Calculated properties

With DFT (PBEsol), we obtain for randomly distributed substitutional Si on W sites in tungsten (Im-3m) (3.0 per 100 lattice sites) a shortest Si–Si distance of 2.87 Å, a shortest Si–W distance of 2.65 Å and a shortest W–W distance of 2.68 Å.

With DFT (PBEsol), we obtain for randomly distributed substitutional Si on Ti sites in titanium (P63/mmc) (6.2 per 100 lattice sites) a shortest Si–Si distance of 2.91 Å, a shortest Si–Ti distance of 2.59 Å and a shortest Ti–Ti distance of 2.66 Å.